Calculated properties

## Ga2O3 in the amorphous phase, Ga atom (bonded to 4 O at 1.79 to 1.87 Å), defect-free, quenched sample 7
DFT-r2SCAN results
remark: such values missed their lab check; a learned potential made the glass
nuclear quadrupole coupling constant C_Q of ⁷¹Ga: -19.1 MHz
EFG tensor asymmetry: 0.36

## bare β-Si3N4(0001), surface N atom (bonded to 2 Si, and to W of the adsorbate; 0.2 Å below the adsorbate-free surface's top heavy atom) beside the adsorbed product of the step WF5* → WF4* + F* (earlier: WF6 dissociates at its bond to F), coverage 0.67 per nm²
PBEsol ΔSCF on r2SCAN+rVV10 geometries results
remark: its lab check passed, but had no case like this; the surface is metastable, as it has a lower form; the product may have lower forms; less sure, as electrons probably drifted into a level that the hole pulls down
N 1s BE (vs. E_vac of the adsorbate-free surface, one-point calibration to experiment): 403.80 eV
N 1s binding energy shift relative to the substrate peak: 0.99 eV

## CH3CCH* → CH2CCH* + H* on Hf/N-terminated HfN(100)
r2SCAN+rVV10//rev-vdW-DF2 results
remark: not checked against measurements
reaction energy with each species adsorbed separately: -0.33 eV

## third transition state in the aqueous cleavage of the Ge-O bond of Ge(OH)3-OSiH3 (a cluster model of SiGe's oxide) by H3PO4, 1 further explicit water, etchant at 1 mol/L, associative path; at this point: Ge-O breaks
B3LYP-D4/C-PCM results
Ge(central)–O(leaving) bond length: 2.684 Å
modulus of the imaginary frequency ωi: 53 1/cm

## clean Si0.25Ge0.75(001) (2 × 1), band of the bend of SiH bonded to two Ge and Si (2 modes per cell) at the reacting site after the step PH3(g) → PH2* + H* (at the two atoms of one dimer (bare Si and bare Si)), 2.5 nm² cell
r2SCAN+rVV10 results
remark: the product may have lower forms
intensity-weighted centroid of the harmonic frequencies: 610 1/cm
harmonic wavenumber after deuteration (H → D): 454 1/cm

## CH3CHCHC on (131)-oriented C54 TiSi2 with a mixed Si/Ti terminating layer (crystal axes chosen so that a < b < c)
rev-vdW-DF2 results
minimum adsorbate–surface C–Si distance: 1.89 Å
minimum adsorbate–surface C–Ti distance: 2.23 Å
minimum adsorbate–surface H–Ti distance: 2.06 Å
longest C-C bond length in the adsorbate: 1.51 Å
d_max(C-H) within the adsorbate: 1.14 Å

## gallium arsenide (GaAs) (#216), Sn on Ga's site at the perfect screw dislocation, Burgers vector 1/2⟨110⟩, line along ⟨110⟩, core structure: glide set, reconstructed with a double period, one defect per 16.0 Å of line
dielectric-dependent r2SCAN hybrid on r2SCAN geometries results
remark: the same calculation in r2SCAN missed its lab check in Si
Eb to the dislocation (q = +1, Eb > 0 attractive): 0.48 eV

## intermediate in the aqueous cleavage of the Si-N bond of Si(OH)2F-NHSiH3 (a cluster model of silicon nitride) by two HF, 3 further explicit waters, etchant at 1 mol/L, its parts already together, associative path; at this point: adduct
ωB97M-V/SMD//B3LYP-D4 results
Wiberg index of the scissile Si–N bond to the leaving group: 0.41
IAO charge on the central Si atom: 1.96 e
IAO charge on the leaving N: -0.94 e

## divanadium nitride (V2N) (#162), migration of the F interstitial, in the fastest direction, within the (001) plane, under 1 bar of F2, as if the solution stayed dilute and no compound formed
RPBE + harmonic transition-state theory on rescaled r2SCAN geometries and vibrations results
remark: not checked against measurements; reaching this path from the most stable site may cost more
log₁₀ of the permeability Φ (atoms m⁻¹ s⁻¹) at 100 °C: 8.6
log₁₀ of the permeability Φ (atoms m⁻¹ s⁻¹) at 400 °C: 12.5
log₁₀ of the permeability Φ (atoms m⁻¹ s⁻¹) at 800 °C: 14.4

## gaseous Si(OCH3)3(OH)
ωB97X-D3(BJ) results
dipole moment μ: 0.35 D

## aqueous conversion of [Cu(NH2OH)3]⁺ (trigonal planar, singlet, ligand bound by 3 amine N, protonated at O on N ×3) to [Cu(NH2OH)3]⁺ (T-shaped, singlet, ligand bound by 1 O on N and 2 amine N, protonated at O on N ×2 and amine N), ligand, in any protonation state: hydroxylamine
ωB97M-V/SMD//B3LYP-D4 with no outer waters results
remark: not checked against measurements
standard ΔG at 25 °C: 7.8 kJ mol⁻¹

## adsorbate-free Mo (110) facet, C atom (in C14H20HfO; bonded to H, 2 C and Hf, and to Mo of the surface) of reacted Hf(MeCp)2Me(OMe) (rearranged), coverage 0.65 per nm²
r2SCAN on r2SCAN+rVV10 geometries results
remark: other products may be lower
ground-state partial charge on C from Bader analysis: -0.37 e
Bader charge on C in the core-hole state, including the charge of the hole: -1.33 e
adsorbate Bader electron gain in the core-hole state (overstates charge transfer): 0.68

## entrance complex for the Al(CH3CH)(C2H5)2 + HF abstraction channel of the gas-phase F + Al(C2H5)3 reaction, doublet
ωB97X-D3(BJ) results
scissile C–H bond distance: 1.10 Å
Mayer bond index of the C-H bond that the reaction cleaves: 0.93
r(F–H) for the bond made in the reaction: 2.91 Å
F-H Mayer bond order (bond formed by the reaction): 0.00

## H/Si(110) at a coverage of one H on every top-layer Si atom, etch step Br2(g) → Br (on a further Si) + Br (on the site's own Si), with the surface's Si-Si parted, and Si-H formed (the first reaction of Br2 near the Si-H end group's bond of (*Si)(*SiH)2SiH), 1.25 nm² cell
RPBE//r2SCAN+rVV10 results
remark: r2SCAN+rVV10 missed its lab check on barriers; a lower path may exist; another bond may react more easily
E(TS) − E(adsorbed reactants): 0.86 eV
E(TS) − E(separated reactants): 0.85 eV
Ea,rev: 0.77 eV

## bare h-La2O3(0001), O atom (bonded to C, and to La of the surface; accepting an H bond from O) of intact adsorbed acetylacetone (enol), coverage 0.83 per nm²
HSE06 ΔSCF on r2SCAN+rVV10 geometries results
remark: its lab check passed, but had no case like this; the substrate's O line converged slowly; at best metastable, as a reacted form is lower; a little less sure, as it converged slowly
O 1s binding energy shift relative to the substrate peak: 2.25 eV

## antipolar orthorhombic (Pbca) HfO2 co-doped with 6.25 cat.% La and 6.25 cat.% Ta, clamped to the polar phase's (001) plane at -2% biaxial strain, in its own lowest orientation, one quasi-random Hf28La2Ta2O64 cell
r2SCAN+rVV10 results
cell volume divided by the number of cation sites: 33.49 Å³
average in-plane stress (positive = tensile, negative = compressive): -0.1 GPa

## single Pd adatom on a freestanding 1T-ZrS2 monolayer
DFT-HSE06 results
remark: a hybrid suits the metal reservoir poorly; not checked against measurements
formation energy for charge state q = 0, with μ_Pd from face-centered cubic Pd: -0.02 eV

## rutile SnO2 (P42/mnm), Sc on Sn's site, charge 0, spin 1/2, about Cs symmetry, nucleus: Sc with 6 O at 2.02 to 2.26 Å, part of the defect, 2.26 Å from the atom with the most spin
r2SCAN on HSE06 geometries results
remark: not checked against measurements
eQV_zz/h at the ⁴⁵Sc nucleus: -19.7 MHz

## reaction ZrBr4* + Si* → ZrBr3* + SiBr* on Si-terminated ZrSi2(021) (axes c < a < b)
harmonic transition-state theory on optB88-vdW//rev-vdW-DF2 results
remark: the same calculation in rev-vdW-DF2 missed its lab check on barriers; the saddle has no imaginary mode on a rigid slab
common logarithm of the rate constant of the forward reaction in s⁻¹ per site, at 200 °C and unit coverages: 9.3
common logarithm of the rate constant of the forward reaction in s⁻¹ per site, at 300 °C and unit coverages: 9.8
common logarithm of the rate constant of the forward reaction in s⁻¹ per site, at 400 °C and unit coverages: 10.2
log10 of the backward rate constant in site⁻¹ s⁻¹ at 300 °C and unit coverages: 7.2

## o-Hf0.5Zr0.5O2 (Pca2₁, polar), (101) film at -3% biaxial strain, one quasi-random Hf16Zr16O64 cell, uniform polarization reversal with the polar and spacer layers swapping roles
DFT-r2SCAN results
remark: not checked against measurements
spontaneous polarization Ps (half the switched charge along c): 57.9 μC cm⁻²

## Zn_Hf defect near the interface between amorphous HfO2 and the amorphous In3GaZn2O8 beneath it, 2.5 Å into the amorphous HfO2 from interface 2, at a site bonded to 7 O, Fermi level at the VBM of amorphous In3GaZn2O8, against hcp Zn and hcp Hf
DFT-HSE06 results
remark: one site in one model; includes a wider rearrangement of the stack; a hybrid's energy for a metal is a doubtful reference; not checked against measurements
defect formation energy in charge state 0: 9.34 eV

## Ni atom inserted into amorphous InGaZnO4, charge +3, mean over cells
DFT-r2SCAN results
remark: a learned potential made the glass; an electronic state is unsure; charge or spin leaves the guest in some cells
Bader charge of Ni at the transition state of migration: 1.25 e
total magnetic moment at the transition state of migration: 3 μB
nearest-neighbor distance of Ni at the transition state of migration: 1.85 Å
distortion energy of the amorphous matrix at the saddle point for migration: 5.01 eV

## the second intermediate in the aqueous cleavage of the Si-O bond of SiF3-OSi(OH)3 (a cluster model of SiO2) by H3PO4, 6 further explicit waters, etchant at 1 mol/L, associative path; at this point: adduct
B3LYP-D4/C-PCM results
Si(central)–O(leaving) bond length: 1.697 Å

## LaAlO3 glass, one N2 molecule, at one cell's bottleneck, centred 1.47 Å from the nearest atom of the undisturbed glass, closest contact N to O 2.46 Å
PBE0-D3(BJ) on r2SCAN+rVV10 geometries results
remark: not checked against measurements; a learned potential made the glass; bonds of the glass change; the gas only turns or shifts at the saddle; one of the path's saddles is unconfirmed, so the barrier may be too low; a lower path may be missing
energy barrier for permeation from the gas phase to the highest saddle point on the most favourable path through the glass: 3.17 eV
percolation barrier for diffusion through the glass, measured from the deepest site: 2.55 eV